Relaxed structures from a DFT study of B on O's site in MgZnO2 (Pmc21)

They can include metastable forms and reference structures, such as a clean host or a free molecule. Learned potentials proposed many of the starting structures, and made any amorphous part.

A periodic cell (BMg16O31Zn16, charge +2, atomic moments summing to 0.6 μB), relaxed in r2SCAN with forces of up to 0.37 eV/Å left:
64
Lattice="-6.5291 5.614 5.1527 -6.5291 5.614 -5.1527 -6.5291 -5.614 5.1527" pbc="T T T"
Mg -6.566 4.511 -2.716
Mg -9.709 4.721 -2.491
O -8.156 3.702 -1.989
O -4.932 3.727 -2.026
O -9.697 6.587 -1.97
Zn -11.403 9.307 -0.057
Mg -9.729 0.886 0.008
Mg -6.562 1.011 -0.022
Mg -3.268 1.007 0.013
Zn -4.925 3.729 -0.043
Zn -11.457 3.791 -0.008
Zn -8.166 3.757 -0.01
Mg -9.784 6.591 -0.007
O -11.483 1.797 0.255
O -13.071 10.261 0.462
O -8.181 1.894 0.566
O -4.913 1.857 0.588
O -13.057 4.705 0.601
O -9.835 4.69 0.594
O -6.532 4.69 0.593
O -11.432 7.455 0.591
Zn -11.781 1.361 2.196
Mg -9.824 -1.025 2.512
Zn -14.518 1.784 2.507
Zn -8.191 1.843 2.532
Zn -14.715 7.455 2.532
Zn -4.862 1.83 2.577
Mg -6.536 4.507 2.561
Mg -13.104 4.69 2.565
Mg -9.803 4.67 2.571
Zn -11.448 7.455 2.565
Mg -6.629 -0.887 2.655
O -4.907 -1.806 3.044
O -9.865 0.871 2.977
O -14.668 3.685 3.107
O -8.217 3.726 3.142
O -4.879 3.715 3.129
O -8.204 -1.849 3.213
O -6.542 0.972 3.205
O -16.298 6.473 3.167
O -13.086 6.534 3.162
O -9.818 6.513 3.2
O -11.455 3.925 3.488
B -11.679 2.598 3.773
Mg -6.649 -4.746 4.947
Mg -9.802 0.928 4.956
O -11.531 2.126 5.076
Zn -14.705 3.733 5.085
Zn -8.209 3.703 5.113
Zn -8.204 -1.829 5.192
Mg -6.553 0.986 5.166
O -8.139 -3.73 5.656
O -9.859 -0.867 5.713
O -8.249 1.837 5.697
Zn -11.429 4.147 5.667
O -16.331 4.642 5.711
Mg -13.041 0.993 5.819
O -14.714 1.899 5.773
O -13.19 4.78 5.839
O -9.682 4.782 5.853
Mg -9.791 -1.005 7.683
Zn -14.831 1.945 7.752
O -13.04 0.916 8.014
Zn -11.351 1.893 8.239

A periodic cell (BMg16O31Zn16, charge +5), relaxed in r2SCAN with forces of up to 0.37 eV/Å left:
64
Lattice="-6.5291 5.614 5.1527 -6.5291 5.614 -5.1527 -6.5291 -5.614 5.1527" pbc="T T T"
Mg -6.593 4.374 -2.734
O -8.221 3.696 -1.983
O -4.979 3.744 -1.995
O -9.833 6.439 -1.917
Mg -9.741 0.706 -0.36
Zn -11.616 3.934 -0.275
Mg -6.639 0.965 0.014
Mg -3.349 0.989 0.014
O -11.391 1.844 -0.041
Zn -4.985 3.67 -0.027
Zn -8.175 3.779 -0.026
Mg -13.112 6.532 0.047
Zn -11.449 9.276 0.014
Mg -9.863 6.469 0.062
O -13.101 10.327 0.531
O -8.414 1.839 0.636
O -5.003 1.812 0.646
O -13.116 4.643 0.64
O -6.577 4.656 0.615
O -11.478 7.413 0.614
O -9.938 4.487 0.706
Zn -10.31 2.479 1.414
Mg -3.249 -0.97 2.507
Mg -6.721 -0.942 2.518
Zn -15.036 1.944 2.481
Zn -14.606 7.449 2.547
Mg -9.946 -0.86 2.6
Zn -4.963 1.786 2.621
Zn -8.019 1.898 2.62
Mg -13.077 4.526 2.612
Mg -6.548 4.543 2.598
Zn -11.5 7.462 2.581
Mg -9.806 4.734 2.711
O -16.358 6.447 2.777
O -4.985 -1.807 2.887
O -10.203 1.199 3.133
O -11.333 3.325 3.098
O -8.228 3.717 3.14
O -8.31 -1.796 3.17
O -6.594 0.85 3.229
O -14.736 3.677 3.176
O -4.933 3.665 3.194
O -13.093 6.425 3.208
O -9.885 6.555 3.224
B -11.04 2.111 3.757
Mg -6.613 -4.695 5.001
Zn -8.208 -1.896 5.128
O -11.47 1.905 5.07
Zn -8.189 3.726 5.118
Zn -14.837 3.651 5.163
Zn -11.537 3.935 5.552
O -9.872 -1.031 5.696
Mg -9.803 0.876 5.693
O -8.184 1.884 5.729
O -13.235 4.688 5.708
O -9.821 4.69 5.68
O -8.174 -3.802 5.751
O -14.793 1.812 5.762
O -16.398 4.683 5.77
Mg -13.101 0.963 5.864
Mg -9.863 -1.14 7.638
Zn -14.91 1.978 7.742
O -13.12 0.928 8.023
Zn -11.439 1.897 8.169

A periodic cell (BMg16O31Zn16, charge +4, atomic moments summing to 0.6 μB), relaxed in r2SCAN with forces of up to 0.35 eV/Å left:
64
Lattice="-6.5291 5.614 5.1527 -6.5291 5.614 -5.1527 -6.5291 -5.614 5.1527" pbc="T T T"
Mg -6.519 4.473 -2.677
Mg -9.715 4.771 -2.519
O -4.904 3.725 -1.977
O -8.153 3.757 -1.995
O -9.563 6.769 -1.779
Mg -3.28 0.939 -0.1
Mg -9.761 0.944 0.007
Mg -6.498 0.988 0.031
Zn -11.438 3.744 0.013
Zn -8.163 3.677 -0.021
Zn -4.898 3.751 -0.004
Zn -11.437 9.298 -0.017
Mg -13.081 6.545 0.054
Mg -9.873 6.48 0.422
O -11.485 1.817 0.541
O -6.55 4.678 0.536
O -13.044 10.331 0.549
O -8.146 1.825 0.636
O -4.832 1.865 0.605
O -9.786 4.592 0.638
O -11.477 7.473 0.642
O -13.092 4.63 0.68
Zn -13.821 1.86 1.83
Zn -11.272 1.918 2.5
Mg -6.548 4.504 2.496
Mg -9.865 -0.934 2.589
Mg -6.403 -0.907 2.59
Zn -8.117 1.834 2.612
Zn -4.926 1.902 2.563
Mg -9.78 4.549 2.597
Zn -14.698 7.472 2.578
Zn -11.531 7.467 2.618
Mg -13.069 4.625 2.662
O -8.127 -1.804 2.957
O -9.799 6.502 2.978
O -14.789 3.242 3.065
O -4.804 -1.809 3.196
O -9.804 0.915 3.171
O -6.461 0.918 3.232
O -11.449 3.702 3.189
O -8.154 3.711 3.207
O -4.887 3.745 3.163
O -16.29 6.453 3.197
O -13.105 6.479 3.226
B -15.197 2.107 3.817
Mg -6.347 -4.821 4.772
Zn -8.163 -1.739 5.023
Mg -9.788 0.965 5.14
O -14.724 1.968 5.144
O -8.029 -3.776 5.228
Zn -8.18 3.728 5.183
Zn -11.329 3.763 5.177
O -9.77 -0.929 5.713
O -11.382 1.903 5.733
Zn -14.651 3.943 5.66
Mg -13.051 0.986 5.796
O -8.171 1.857 5.761
O -16.371 4.681 5.761
O -12.959 4.719 5.765
O -9.755 4.773 5.806
Mg -9.815 -1.002 7.673
Zn -11.2 1.978 7.695
O -13.033 0.912 7.927
Zn -14.7 1.902 8.164

A periodic cell (BMg16O31Zn16, charge +4, atomic moments summing to 0.5 μB), relaxed in r2SCAN with forces of up to 0.28 eV/Å left:
64
Lattice="-6.5291 5.614 5.1527 -6.5291 5.614 -5.1527 -6.5291 -5.614 5.1527" pbc="T T T"
Mg -6.568 4.476 -2.626
Mg -9.763 4.641 -2.545
O -4.892 3.756 -1.992
O -8.18 3.71 -1.932
O -9.758 6.501 -1.933
Mg -9.754 0.946 -0.065
Mg -6.51 1.098 0.028
Zn -11.372 3.693 -0.025
Zn -4.943 3.718 -0.006
Mg -9.893 6.499 0.037
Zn -11.498 9.275 -0.034
Mg -3.185 1.027 0.135
Zn -8.21 3.714 0.05
Mg -13.086 6.462 0.09
O -11.418 1.823 0.567
O -6.551 4.618 0.629
O -11.474 7.421 0.641
O -13.057 10.361 0.594
O -8.182 1.836 0.652
O -4.845 1.871 0.653
O -13.285 4.347 0.699
O -9.85 4.669 0.673
B -14.056 3.332 1.293
Mg -9.962 -0.878 2.372
Mg -6.425 -0.928 2.398
Zn -11.219 1.963 2.492
Zn -8.121 1.826 2.629
Zn -4.898 1.809 2.634
O -14.49 3.504 2.611
Mg -6.514 4.521 2.603
Mg -9.746 4.676 2.645
Zn -14.686 7.466 2.563
Zn -11.397 7.463 2.618
O -8.185 -1.829 2.712
O -16.271 6.446 3.14
O -4.906 -1.861 3.167
O -6.518 0.812 3.25
O -9.802 0.87 3.185
O -11.348 3.713 3.221
O -8.155 3.702 3.203
O -4.859 3.687 3.163
Mg -12.983 4.69 3.227
O -13.047 6.59 3.216
Zn -14.515 1.595 3.326
O -9.742 6.567 3.285
Zn -8.526 -1.623 4.533
Mg -6.466 -4.674 5.006
Mg -9.799 0.983 5.154
Zn -11.235 3.739 5.206
Zn -8.133 3.705 5.168
O -14.687 1.826 5.522
O -13.035 4.702 5.474
Zn -14.723 3.757 5.564
O -16.375 4.671 5.591
O -7.948 -3.385 5.68
O -9.805 -0.921 5.696
Mg -12.985 0.905 5.725
O -8.149 1.825 5.745
O -11.375 1.906 5.788
O -9.699 4.756 5.804
Mg -9.799 -1.023 7.679
Zn -14.73 1.804 7.707
Zn -11.293 1.884 7.772
O -13.047 0.898 8.12

A periodic cell (BMg16O31Zn16, charge +1), relaxed in r2SCAN with forces of up to 0.20 eV/Å left:
64
Lattice="-6.5291 5.614 5.1527 -6.5291 5.614 -5.1527 -6.5291 -5.614 5.1527" pbc="T T T"
B -8.636 6.936 -3.058
Mg -6.536 4.727 -2.61
O -9.825 6.568 -2.416
O -8.132 3.775 -2.015
O -4.902 3.805 -2.04
Mg -3.488 0.844 -0.155
Mg -9.72 6.608 -0.203
Mg -6.595 0.941 -0.067
Zn -4.869 3.769 -0.054
Zn -11.377 3.732 0.048
Zn -8.1 3.764 -0.028
Mg -13 6.559 -0.024
Zn -11.406 9.381 0.009
Mg -9.812 0.96 0.062
O -4.993 1.888 0.469
O -9.736 4.766 0.471
O -11.337 7.469 0.483
O -8.174 1.89 0.576
O -13.054 4.665 0.573
O -6.476 4.698 0.641
O -13.046 10.349 0.575
O -11.471 1.854 0.654
Zn -5.047 1.962 2.419
Mg -3.272 -1.087 2.47
Mg -12.949 4.698 2.538
Mg -9.687 4.712 2.452
Zn -11.407 7.535 2.481
Mg -6.498 -0.967 2.591
Mg -9.757 -0.942 2.592
Zn -8.119 1.896 2.559
Mg -16.207 4.611 2.617
Mg -6.46 4.666 2.628
Zn -14.661 7.486 2.572
Zn -11.361 1.847 2.753
O -11.284 3.85 3.099
O -8.103 3.777 3.129
O -13.004 6.56 3.121
O -9.771 6.572 3.08
O -8.138 -1.899 3.201
O -4.875 -1.855 3.216
O -9.689 0.918 3.207
O -6.5 0.913 3.162
Zn -13.646 1.872 3.232
O -14.52 3.737 3.195
O -4.825 3.749 3.166
O -16.246 6.49 3.246
Zn -11.419 3.682 5.072
Zn -8.139 3.735 5.112
Mg -6.596 -4.62 5.181
Zn -8.171 -1.849 5.178
Mg -9.696 0.954 5.186
Zn -14.644 3.807 5.173
Mg -12.853 0.975 5.493
O -14.603 1.848 5.618
O -8.072 1.873 5.743
O -9.791 4.646 5.679
O -9.769 -0.931 5.786
O -16.286 4.686 5.777
O -13 4.7 5.766
O -8.485 -3.894 5.887
O -11.239 1.904 5.907
Zn -14.69 1.884 7.661
Zn -11.329 1.867 7.872
O -13.058 0.956 8.329

A periodic cell (BMg40O79Zn40, charge +1), relaxed in r2SCAN:
160
Lattice="13.0582 0 0 6.5291 5.614 -10.3053 6.5291 11.228 5.1527" pbc="T T T"
B 17.443 6.932 -8.178
Zn 14.505 7.559 -7.868
Mg 16.283 4.503 -7.838
Mg 13.039 4.647 -7.761
Mg 13.11 10.315 -7.762
Mg 6.505 4.717 -7.703
Mg 9.79 4.675 -7.727
Zn 11.441 7.512 -7.737
Mg 16.416 10.218 -7.667
Mg 9.89 10.323 -7.749
Mg 19.696 10.301 -7.724
O 16.252 6.535 -7.553
Zn 8.199 7.466 -7.523
O 11.502 9.388 -7.152
O 14.725 9.357 -7.166
O 9.874 6.534 -7.093
O 13.056 6.507 -7.13
O 18.107 9.356 -7.09
O 21.349 9.453 -7.127
O 16.349 12.124 -7.139
O 13.087 12.168 -7.134
O 19.627 12.164 -7.128
O 22.908 12.19 -7.141
Zn 18.963 7.468 -7.03
Mg 16.392 6.581 -5.32
Zn 11.44 3.747 -5.17
Zn 14.681 3.739 -5.163
Zn 4.913 3.754 -5.16
Zn 8.197 3.752 -5.158
Mg 13.106 6.551 -5.158
Zn 11.465 9.365 -5.155
Zn 14.703 9.358 -5.16
Mg 9.823 12.198 -5.168
Mg 13.073 12.192 -5.16
Mg 16.326 12.198 -5.162
Mg 19.604 12.173 -5.158
Zn 21.151 14.917 -5.216
Zn 17.926 14.97 -5.158
Zn 24.489 14.962 -5.19
Mg 9.892 6.575 -5.122
Zn 8.24 9.37 -5.15
Zn 18.011 9.422 -5.106
Zn 14.666 14.997 -5.147
Mg 6.735 6.595 -4.715
O 14.776 7.45 -4.658
O 18.031 7.455 -4.678
O 16.326 4.742 -4.641
O 13.1 10.321 -4.556
O 16.344 10.313 -4.573
O 11.45 13.104 -4.561
O 14.699 13.113 -4.575
O 17.969 13.084 -4.577
O 21.231 13.072 -4.567
O 22.802 15.845 -4.632
O 19.567 15.925 -4.579
O 6.554 4.679 -4.529
O 9.823 4.699 -4.525
O 13.063 4.685 -4.53
O 11.513 7.489 -4.546
O 9.861 10.342 -4.535
O 19.656 10.312 -4.522
O 16.305 15.936 -4.545
O 13.026 15.955 -4.517
O 8.364 7.544 -4.401
Zn 11.393 1.846 -2.601
Zn 4.844 1.871 -2.594
Zn 8.118 1.869 -2.618
Mg 9.821 4.64 -2.555
Mg 13.056 4.631 -2.553
Mg 16.314 4.671 -2.641
Zn 11.466 7.485 -2.56
Zn 14.714 7.468 -2.643
Zn 17.946 7.499 -2.609
Mg 9.828 10.294 -2.57
Mg 13.072 10.275 -2.583
Mg 16.329 10.285 -2.591
Mg 19.626 10.277 -2.56
Zn 11.449 13.097 -2.574
Zn 14.688 13.13 -2.586
Zn 17.956 13.095 -2.588
Zn 21.211 13.063 -2.584
Zn 14.655 1.873 -2.546
Mg 6.535 4.61 -2.549
Zn 8.302 7.534 -2.433
O 6.569 6.542 -2.092
O 8.183 3.74 -1.997
O 4.875 3.758 -2.014
O 14.707 3.758 -1.978
O 13.101 6.513 -1.988
O 16.35 6.535 -2.021
O 14.706 9.344 -2.039
O 11.445 9.366 -1.98
O 17.974 9.367 -2.035
O 19.58 12.145 -1.967
O 9.805 12.168 -1.965
O 13.072 12.152 -1.983
O 16.315 12.157 -1.996
O 11.42 15.003 -1.996
O 14.666 15.025 -1.991
O 17.944 14.976 -1.999
O 21.187 14.96 -1.999
O 11.432 3.697 -1.909
O 9.873 6.489 -1.895
O 8.198 9.413 -1.925
Mg 9.532 0.83 -0.129
Mg 6.398 0.936 -0.075
Mg 6.548 6.591 -0.072
Mg 3.18 0.977 0.039
Zn 14.716 3.729 0.026
Zn 4.886 3.755 -0.018
Zn 8.155 3.757 -0.016
Mg 13.077 6.553 -0.013
Mg 16.342 6.577 -0.044
Zn 14.688 9.339 -0.046
Zn 11.428 9.351 0.007
Zn 17.972 9.376 -0.029
Mg 9.789 12.192 0.006
Mg 13.054 12.186 -0.011
Mg 16.318 12.184 -0.023
Mg 19.587 12.197 -0.006
Mg 12.967 0.982 0.085
Zn 11.397 3.769 0.056
Mg 9.824 6.549 0.072
Zn 8.177 9.393 0.058
O 8.011 1.862 0.48
O 17.982 7.486 0.534
O 16.325 10.302 0.543
O 4.831 1.879 0.581
O 3.274 4.72 0.587
O 6.527 4.726 0.558
O 13.044 4.661 0.605
O 8.174 7.478 0.57
O 11.459 7.467 0.602
O 14.709 7.462 0.557
O 9.819 10.328 0.634
O 13.072 10.307 0.565
O 19.584 10.335 0.62
O 11.422 13.105 0.573
O 14.69 13.098 0.556
O 17.95 13.092 0.581
O 21.214 13.095 0.612
O 1.548 1.871 0.689
O 9.787 4.659 0.663
O 11.058 1.7 0.771
Zn 4.947 7.506 2.532
Zn 14.73 7.476 2.545
Mg 16.317 10.237 2.51
Mg 13.046 10.26 2.529
Zn 8.194 7.491 2.576
Zn 11.457 7.483 2.589
Mg 9.794 10.287 2.603
Mg 19.588 10.308 2.593
O 14.678 9.364 3.115
O 17.962 9.383 3.135
O 13.015 12.136 3.118
O 16.281 12.114 3.103
O 8.155 9.379 3.166
O 11.424 9.367 3.162
O 9.756 12.158 3.212
O 19.538 12.174 3.265

A periodic cell (BMg16O31Zn16, charge +3), relaxed in r2SCAN with forces of up to 0.29 eV/Å left:
64
Lattice="-6.5291 5.614 5.1527 -6.5291 5.614 -5.1527 -6.5291 -5.614 5.1527" pbc="T T T"
B -8.45 7.064 -3.041
Mg -6.524 4.572 -2.679
O -9.5 6.621 -2.299
O -8.134 3.761 -2.014
O -4.898 3.769 -2.03
Mg -3.377 0.876 -0.117
Mg -9.695 6.601 -0.109
Mg -9.786 0.955 -0.022
Mg -6.538 0.978 -0.043
Zn -8.128 3.723 -0.02
Zn -4.887 3.748 -0.047
Zn -11.385 3.79 -0.026
Mg -13.002 6.592 -0.023
Zn -11.404 9.354 0.005
O -11.46 1.868 0.51
O -4.89 1.861 0.529
O -9.748 4.748 0.513
O -11.325 7.461 0.51
O -13.067 10.339 0.518
O -8.171 1.851 0.577
O -13.031 4.698 0.567
O -6.503 4.586 0.69
Zn -11.265 1.912 2.448
Mg -3.228 -1.037 2.488
Zn -4.994 1.935 2.453
Mg -13.029 4.732 2.522
Mg -9.782 4.651 2.497
Zn -11.406 7.5 2.501
Mg -9.789 -0.946 2.59
Mg -6.5 -0.946 2.566
Zn -8.141 1.841 2.551
Mg -16.266 4.614 2.577
Zn -14.655 7.472 2.555
Mg -6.52 4.515 2.677
O -11.453 3.723 3.13
O -9.764 6.533 3.101
O -13.007 6.566 3.144
O -8.142 -1.873 3.185
O -4.86 -1.822 3.15
O -9.799 0.918 3.177
O -6.481 0.922 3.16
O -14.596 3.737 3.199
O -8.203 3.71 3.151
O -4.827 3.71 3.18
O -16.268 6.493 3.173
Zn -13.6 2.078 3.57
Mg -6.526 -4.663 5.023
Zn -8.15 -1.715 5.144
Zn -11.429 3.748 5.141
Zn -8.185 3.697 5.121
Mg -9.771 0.962 5.156
Zn -14.702 3.921 5.209
O -14.55 1.906 5.551
O -8.12 1.842 5.729
O -9.793 4.677 5.702
O -9.789 -0.932 5.755
O -11.374 1.89 5.767
O -16.344 4.72 5.784
O -13.026 4.726 5.753
O -8.265 -3.912 5.943
Mg -12.962 0.864 5.973
Zn -14.765 1.936 7.68
Zn -11.265 1.931 7.785
O -13.06 0.921 8.12

A periodic cell (BMg16O31Zn16, charge +4, atomic moments summing to 0.6 μB), relaxed in r2SCAN with forces of up to 0.28 eV/Å left:
64
Lattice="-6.5291 5.614 5.1527 -6.5291 5.614 -5.1527 -6.5291 -5.614 5.1527" pbc="T T T"
Mg -6.508 4.495 -2.71
Mg -9.672 4.745 -2.625
O -9.391 6.788 -2.233
O -4.9 3.703 -2.04
O -8.123 3.769 -1.993
Mg -9.777 0.941 -0.087
Mg -6.545 0.947 -0.084
Zn -4.926 3.716 -0.057
Zn -11.376 3.833 -0.094
Mg -9.673 6.632 -0.134
Mg -3.291 0.948 -0.037
Zn -8.141 3.717 0.006
Zn -11.418 9.328 0.012
O -11.43 1.9 0.442
O -8.174 1.825 0.547
O -4.902 1.824 0.526
O -13.049 4.682 0.499
O -9.757 4.771 0.52
O -11.328 7.448 0.525
O -13.069 10.359 0.502
O -6.512 4.506 0.779
B -15.113 2.088 2.241
Zn -11.148 1.885 2.335
Zn -5.011 1.937 2.444
Mg -13.099 4.633 2.43
Mg -6.496 -0.93 2.542
Zn -8.128 1.829 2.519
Mg -9.836 4.652 2.512
Zn -11.433 7.419 2.513
Zn -14.662 7.494 2.538
Mg -9.812 -0.972 2.576
Mg -6.563 4.474 2.778
O -14.698 3.301 2.884
O -8.139 -1.877 3.11
O -4.806 -1.76 3.073
O -6.482 0.924 3.149
O -16.289 6.488 3.104
O -13.069 6.458 3.1
O -9.769 0.887 3.15
O -11.565 3.634 3.176
O -8.275 3.685 3.162
O -4.841 3.697 3.197
O -9.774 6.513 3.158
Zn -13.039 2.143 3.978
Mg -6.556 -4.608 5.083
Zn -8.174 -1.76 5.083
Mg -9.797 0.963 5.121
Mg -6.489 0.975 5.121
Zn -8.192 3.697 5.125
Zn -11.341 3.834 5.227
Zn -14.741 3.807 5.357
O -14.487 1.874 5.56
O -9.818 -0.934 5.703
O -8.148 1.846 5.718
O -11.489 1.888 5.66
O -16.343 4.705 5.738
O -13.066 4.669 5.684
O -9.743 4.735 5.738
O -8.241 -3.711 6.025
Mg -12.982 0.76 6.116
Mg -9.838 -0.978 7.657
Zn -14.777 1.9 7.744
Zn -11.272 1.984 7.783
O -13.052 0.917 8.161

A periodic cell (BMg16O31Zn16, charge +5), relaxed in HSE06:
64
Lattice="-6.5291 5.614 5.1527 -6.5291 5.614 -5.1527 -6.5291 -5.614 5.1527" pbc="T T T"
O -8.198 3.711 -1.987
O -4.857 3.709 -1.986
O -9.858 6.41 -1.985
Mg -6.527 4.64 -1.903
Zn -11.119 9.109 -0.099
Mg -9.915 0.895 0.036
Mg -6.531 0.94 0.026
Mg -3.147 0.893 0.039
Zn -8.237 3.605 0
Zn -4.821 3.604 0.001
Mg -9.876 6.425 -0.026
Mg -13.057 6.552 0.014
Zn -11.39 3.827 0.114
O -6.529 4.655 0.292
O -11.869 1.695 0.495
O -8.242 1.774 0.598
O -4.819 1.774 0.599
O -13.057 4.644 0.597
O -11.423 7.402 0.634
O -9.777 4.615 0.655
B -13.054 1.407 1.16
O -13.05 0.941 2.477
Mg -6.529 4.571 2.471
Mg -9.742 -1.069 2.595
Mg -3.315 -1.071 2.595
Mg -6.53 -0.95 2.583
Zn -8.123 1.809 2.552
Zn -4.937 1.81 2.553
Mg -16.344 4.64 2.616
Mg -9.773 4.64 2.613
Mg -13.057 4.661 2.581
Zn -14.65 7.437 2.634
Zn -11.464 7.435 2.634
Zn -14.849 1.863 3.023
Zn -11.27 1.861 3.06
O -14.688 3.731 3.128
O -11.427 3.732 3.13
O -9.726 0.795 3.174
O -6.529 0.876 3.206
O -8.131 3.713 3.179
O -4.927 3.713 3.182
O -16.331 6.5 3.212
O -13.058 6.491 3.22
O -9.785 6.498 3.218
O -8.033 -2.099 3.268
O -5.025 -2.097 3.264
Mg -6.531 -3.433 4.008
Mg -9.707 0.808 5.134
Zn -8.468 3.495 5.05
Zn -14.655 3.84 5.117
Zn -11.462 3.846 5.119
Zn -8.196 -1.786 5.27
O -14.773 1.857 5.461
O -11.346 1.855 5.451
O -7.721 -3.914 5.665
Mg -13.061 0.976 5.687
O -9.811 -1.001 5.811
O -8.162 1.79 5.787
O -16.328 4.647 5.782
O -9.787 4.645 5.783
O -13.06 4.675 5.796
Zn -14.974 1.822 7.428
Zn -11.147 1.822 7.426
O -13.056 0.946 7.686

A periodic cell (BMg16O31Zn16, charge +4, net moment 1 μB), relaxed in HSE06:
64
Lattice="-6.5291 5.614 5.1527 -6.5291 5.614 -5.1527 -6.5291 -5.614 5.1527" pbc="T T T"
O -8.214 3.687 -1.963
O -4.843 3.687 -1.962
Mg -6.528 4.594 -2.02
O -9.851 6.397 -1.993
Mg -9.925 0.876 0.044
Mg -6.529 0.933 0.034
Mg -3.134 0.875 0.045
Zn -8.233 3.607 0.018
Zn -4.825 3.606 0.018
Mg -9.893 6.46 -0.031
Mg -13.058 6.561 0.014
Zn -11.469 9.258 -0.003
Zn -11.384 3.843 0.108
O -6.529 4.638 0.298
O -11.867 1.706 0.499
O -8.248 1.762 0.604
O -4.81 1.761 0.604
O -13.058 4.645 0.599
O -11.428 7.414 0.63
O -9.778 4.636 0.663
B -13.057 1.394 1.151
O -13.056 0.947 2.478
Mg -6.529 4.568 2.493
Mg -9.756 -1.078 2.572
Mg -3.301 -1.079 2.573
Mg -6.529 -0.962 2.563
Zn -8.127 1.818 2.57
Zn -4.932 1.818 2.57
Mg -16.357 4.626 2.638
Mg -9.76 4.625 2.637
Mg -13.058 4.658 2.587
Zn -14.654 7.424 2.614
Zn -11.462 7.424 2.614
Zn -14.842 1.86 3.047
Zn -11.275 1.859 3.058
O -14.688 3.73 3.126
O -11.428 3.73 3.126
O -9.735 0.783 3.162
O -6.529 0.856 3.2
O -8.129 3.699 3.166
O -4.929 3.699 3.167
O -16.34 6.496 3.219
O -13.058 6.488 3.228
O -9.777 6.495 3.22
O -8.034 -2.101 3.259
O -5.023 -2.101 3.258
Mg -6.529 -3.442 4.009
Mg -9.692 0.845 5.123
Zn -8.117 3.644 5.149
Zn -14.707 3.841 5.12
Zn -11.41 3.843 5.121
Zn -8.202 -1.771 5.261
O -14.761 1.848 5.447
O -11.355 1.847 5.443
O -7.72 -3.907 5.656
Mg -13.059 0.951 5.669
O -9.809 -0.978 5.817
O -8.159 1.8 5.783
O -16.386 4.618 5.762
O -9.73 4.617 5.763
O -13.059 4.651 5.773
Zn -14.971 1.814 7.416
Zn -11.146 1.814 7.415
O -13.057 0.951 7.675

A periodic cell (BMg16O31Zn16, charge +3), relaxed in HSE06 with forces of up to 0.16 eV/Å left:
64
Lattice="-6.5291 5.614 5.1527 -6.5291 5.614 -5.1527 -6.5291 -5.614 5.1527" pbc="T T T"
O -6.637 5.288 -4.515
Mg -9.807 4.738 -2.516
Mg -6.544 4.724 -2.47
O -4.931 3.742 -2.03
O -8.185 3.769 -2.031
O -9.716 6.607 -1.883
Zn -8.222 3.72 -0.064
Zn -11.548 3.743 0.048
Zn -4.854 3.747 -0.045
Mg -6.5 1.009 0.103
Mg -3.172 0.98 0.095
Mg -9.775 6.44 0.096
Mg -13.097 6.579 0.08
Zn -11.061 9.038 0.072
Mg -9.789 1.066 0.329
O -11.93 1.669 0.411
O -6.552 4.631 0.443
B -13.205 1.095 0.659
O -8.135 1.918 0.704
O -4.815 1.916 0.684
O -9.854 4.559 0.659
O -13.092 4.719 0.688
O -11.418 7.346 0.694
Mg -6.655 4.42 2.365
Mg -9.814 -0.965 2.638
Zn -4.854 1.854 2.65
Mg -9.841 4.62 2.648
Mg -16.292 4.668 2.595
Mg -6.557 -0.908 2.656
Zn -8.197 1.87 2.691
Mg -13.089 4.674 2.659
Zn -11.444 7.423 2.704
Zn -14.732 7.472 2.664
Zn -14.444 1.818 3.004
O -9.925 0.952 3.115
Zn -11.77 1.794 3.099
O -8.175 -1.873 3.244
O -4.907 -1.799 3.232
O -11.476 3.727 3.211
O -14.721 3.75 3.242
O -6.521 0.981 3.255
O -8.196 3.744 3.271
O -4.97 3.91 3.345
O -13.119 6.545 3.278
O -9.779 6.513 3.276
O -16.542 6.518 3.426
Mg -9.764 0.962 5.122
Zn -8.123 -1.851 5.213
Zn -14.653 3.801 5.223
Zn -8.25 3.798 5.223
Zn -11.444 3.87 5.185
Mg -13.06 0.962 5.722
O -11.371 1.929 5.654
O -7.867 -3.834 5.804
O -9.774 -0.91 5.783
O -14.763 1.907 5.792
O -8.183 1.918 5.82
O -13.072 4.747 5.848
O -16.385 4.755 5.8
O -9.815 4.753 5.837
Zn -11.321 2.076 7.603
O -12.972 0.805 7.846
Zn -14.713 1.862 7.817
Mg -11.851 0.139 9.313

A periodic cell (BMg16O31Zn16, charge +2, net moment 1 μB), relaxed in HSE06 with forces of up to 0.16 eV/Å left:
64
Lattice="-6.5291 5.614 5.1527 -6.5291 5.614 -5.1527 -6.5291 -5.614 5.1527" pbc="T T T"
B -8.565 6.988 -3.077
Mg -6.524 4.671 -2.64
O -9.679 6.59 -2.377
O -8.126 3.775 -2.025
O -4.901 3.791 -2.038
Mg -3.451 0.847 -0.139
Zn -4.881 3.763 -0.053
Mg -9.722 6.598 -0.139
Mg -9.79 0.959 0.022
Mg -6.568 0.96 -0.048
Zn -8.117 3.748 -0.032
Zn -11.386 3.767 0.016
Mg -13.007 6.575 -0.024
Zn -11.392 9.369 0.005
O -4.944 1.878 0.499
O -9.744 4.754 0.496
O -11.341 7.468 0.501
O -13.049 10.348 0.543
O -11.464 1.86 0.568
O -8.17 1.879 0.58
O -13.05 4.681 0.574
O -6.492 4.636 0.667
Zn -5.002 1.939 2.438
Mg -3.251 -1.073 2.47
Mg -12.984 4.717 2.537
Mg -9.724 4.682 2.478
Zn -11.414 7.52 2.494
Mg -6.495 -0.956 2.579
Mg -9.774 -0.94 2.593
Zn -11.307 1.883 2.573
Zn -8.126 1.864 2.558
Mg -16.233 4.616 2.601
Zn -14.645 7.479 2.562
Mg -6.486 4.573 2.651
O -8.147 3.739 3.145
O -11.352 3.793 3.099
O -13.004 6.563 3.139
O -9.774 6.554 3.091
O -8.139 -1.884 3.196
O -4.864 -1.835 3.191
O -9.74 0.92 3.19
O -6.482 0.919 3.159
O -14.552 3.746 3.208
O -4.821 3.725 3.174
O -16.246 6.495 3.213
Zn -13.644 1.972 3.416
Mg -6.548 -4.65 5.076
Zn -11.43 3.703 5.09
Zn -8.158 3.717 5.119
Zn -8.164 -1.777 5.161
Mg -9.739 0.957 5.17
Zn -14.667 3.869 5.191
O -14.599 1.881 5.588
O -8.1 1.858 5.735
O -9.798 4.652 5.683
O -9.778 -0.934 5.772
Mg -12.925 0.923 5.831
O -16.308 4.706 5.784
O -13.008 4.713 5.762
O -8.388 -3.925 5.906
O -11.295 1.9 5.854
Zn -14.747 1.919 7.671
Zn -11.277 1.907 7.837
O -13.055 0.938 8.167
